First-principles data

C14H8Se2 (P21/c), +1% biaxial strain in the (100) plane by rVV10 → strain energy per atom 0.190 meV per atom, half-trace of the in-plane stress tensor (compression negative) 0.228 GPa
Hf5Mn4Cu (#123) by WC → average DOS within approximately ±0.2 eV of the Fermi level 1.067 states/eV per atom, spin polarisation of the electronic states near the Fermi level -31.47 %, largest single-site spin moment (m_max) 0.818 Bohr magnetons
Cs3SO4Cl (#215) by HSE06 → theoretical minimum direct band gap 5.329 eV
TlInAl2Po4 (#124) by HSE06 → cell volume per atom 33.3 A^3/atom
PdAg2Te (#63) by MACE-MPA-0 (machine-learned potential) → E_form -0.10 eV per atom
Sr3HfTiO7 (#107), ε_biax = +2.25% in the (110) plane, all other strains zero by PBE0 → theoretical electronic band gap 3.93 eV
ordered MnPd2Si0.5Ge0.5 (#38), FM by MS-B86bl → magnetization M 1.07 Bohr magnetons per atom
Pt2Si3 (#194) by r²SCAN → cell volume per atom 15.9 A^3/atom
Mn2Co3NiAu2N (#42) by PBEsol+DMFT → theoretical electronic band gap 0.00 eV
CaLa2ZrO6 (R3) by GGA-PBEsol → E_form -3.46 eV per atom
Sc4CoCu3 (#25) by MACE-MPA-0 (machine-learned potential) (remark: without LO-TO splitting) → highest Γ-point phonon frequency 213 cm⁻¹
C49 zirconium disilicide by r²SCAN → average DOS within approximately ±0.2 eV of the Fermi level 0.233 states/eV per atom, Hill shear modulus 99.87 GPa, E_Hill 238.5 GPa, isotropic Poisson ratio (VRH) 0.194, speed of sound (longitudinal, polycrystalline) 7.349 km s⁻¹, transverse sound velocity vt of the polycrystalline aggregate 4.528 km s⁻¹; vs measured: Young's modulus = 262.82 GPa (293 K), Poisson's ratio = 0.22
Zr2Au4Cd3 (#12) by vdW-DF3-opt1 (remark: doubtful: it includes the strain energy of another functional's geometry) → E_form -0.38 eV per atom
C2Br6Zn (#14), at 2 GPa by HSE12 → theoretical electronic band gap 3.77 eV
HfAl2F8 (#12), ε_biax = -2% in the (010) plane by HSE06 → theoretical minimum direct band gap 4.051 eV, harmonic mean of the directional hole effective masses 2.069 m_0, strain energy per atom 7.183 meV per atom, half-trace of the in-plane stress tensor (compression negative) -3.974 GPa
Ni2AuCuSn4 (#162) by r²SCAN → E_form -0.15 eV per atom
Mn2FeCoNi2 (P3m1), +1.5% shear strain between [11-20] and [1-100] by r²SCAN → magnetization M 2.25 Bohr magnetons per atom
Pd6SbTe2 (I4mm), +0.5% biaxial strain in the (001) plane by HSE06 → cell volume per atom 19.1 A^3/atom
Sb4Se3 (#166) by r2SCAN+rVV10 → E_form -0.19 eV per atom
C22H10Cl4N2 (P-1), at 3 GPa by LDA (remark: doubtful) → harmonic mean of the directional hole effective masses 1.800 m_0
WTi2O6 (#5) by MACE-MPA-0 (machine-learned potential) (remark: doubtful: it relaxed to a cell whose proportions differ from the given one's by over 8%; without LO-TO splitting) → highest Γ-point phonon frequency 779 cm⁻¹
Be2Zn5S7 (R3m) by r²SCAN → harmonic mean of the directional hole effective masses 0.564 m_0, Hill shear modulus 39.98 GPa, E_Hill 103.2 GPa, elastic stiffness coefficient c11 134.6 GPa, elastic stiffness coefficient c12 58.53 GPa
In3GaS4Te2 (Cm), at 6 GPa by EV93 (remark: doubtful: the gap is so narrow that the bands may be crossed or inverted) → theoretical minimum direct band gap 0.032 eV
TaRh3B (#221) by RPA@r2SCAN → E_form -0.26 eV per atom
CdBi2S4 (#166), ε = +1.5% along [1-100], all other strain components zero by rev-vdW-DF2 → CBM effective mass 0.21 m_0
AgSe (#87), uniaxial strain ε = -1.2% along [001] by GGA-PBEsol → cell volume per atom 23.8 A^3/atom
Pb2SnMgTe4 (#166) by SevenNet-0 (machine-learned potential) → cell volume per atom 32.4 A^3/atom
Hf4AuAsO2 (#187) by GGA-PBEsol → average DOS within approximately ±0.2 eV of the Fermi level 0.473 states/eV per atom
body-centered cubic sulfur(VI) fluoride, at 8 GPa by MGGAC → theoretical minimum direct band gap 8.346 eV
RbTe3 (#12) by vdW-DF-cx (remark: doubtful: it includes the strain energy of another functional's geometry) → E_form -0.40 eV per atom
Ti3Ru2Fe (#123) by GGA-PBEsol → E_form -0.64 eV per atom
TlPbBr3 (#167) by r²SCAN → cell volume per atom 38.0 A^3/atom